Simulation summary

HSE06 hybrid DFT run on N DB with three Ga back bonds near the Si3N4/GaN interfaces on the polar faces, interface 2 (Si3N4 on N-polar GaN(000-1)), 1.1 Å into the GaN (remark: one site in one model; this method failed its lab check on Si and SiC) finished: vertical level above valence band of GaN (charge 0 to -1) = 2.10 eV, relaxation energy after the vertical transition (charge 0 to -1) = 0.73 eV, vertical level above valence band of GaN (charge -1 to 0) = 0.69 eV, relaxation energy after the vertical transition (charge -1 to 0) = 0.67 eV, mass-weighted displacement ΔQ between the charge states (0/-1) = 1.9 amu^½ Å
HSE06 hybrid DFT run on a Ga vacancy near the interface of Al2O3 on GaN(0001), 3.4 Å into the GaN from interface 1, the Ga face, (0001), of GaN against Al2O3, at a site bonded to 4 N (remark: one site in one model; a metastable level; the defect moves or rebonds away from this site; includes a wider rearrangement of the stack; this method missed its lab check; includes rebonding) finished: vertical level above valence band of GaN (charge 0 to +1) = 0.17 eV, relaxation energy after the vertical transition (charge 0 to +1) = 1.22 eV, mass-weighted displacement ΔQ between the charge states (+1/0) = 17.4 amu^½ Å
HSE06 hybrid DFT run on interstitial H near the pseudomorphic Al0.25Ga0.75N/GaN(0001) interface, 5.2 Å into the Al0.25Ga0.75N from interface 2, the N face, (000-1), of GaN against Al0.25Ga0.75N, bonded to 1 Ga + 1 N at charge +1, bonded to 3 Ga at charge -1 (remark: one site in one model; a metastable level; this method missed its lab check; includes rebonding) finished: vertical level above valence band of GaN (charge 0 to -1) = 3.04 eV, relaxation energy after the vertical transition (charge 0 to -1) = 1.16 eV, vertical level above valence band of GaN (charge -1 to 0) = 0.94 eV, relaxation energy after the vertical transition (charge -1 to 0) = 0.94 eV, mass-weighted displacement ΔQ between the charge states (0/-1) = 4.0 amu^½ Å
HSE06 hybrid DFT run on Ga DB backed by three N atoms near the GaN(1-100)/SiO2 interface, 0.7 angstroms inside the GaN from interface 2 (remark: one site in one model; one charge is only metastable; this method failed its lab check on Si and SiC) finished: vertical level above valence band of GaN (charge -1 to 0) = 2.69 eV, relaxation energy after the vertical transition (charge -1 to 0) = 1.10 eV, mass-weighted displacement ΔQ between the charge states (0/-1) = 3.3 amu^½ Å
HSE06 hybrid DFT run on vacant N site close to the coherent, pseudomorphic Al0.5Ga0.5N/GaN(0001) interface, in GaN, 6.2 Å from interface 2 (GaN (000-1), N face, against Al0.5Ga0.5N), 4 Ga neighbours (remark: one site in one model; a metastable level; this method missed its lab check) finished: vertical level above valence band of GaN (charge +2 to +1) = 1.34 eV, relaxation energy after the vertical transition (charge +2 to +1) = 0.93 eV, vertical level above valence band of GaN (charge +1 to +2) = -0.40 eV, relaxation energy after the vertical transition (charge +1 to +2) = 0.81 eV, mass-weighted displacement ΔQ between the charge states (+2/+1) = 3.6 amu^½ Å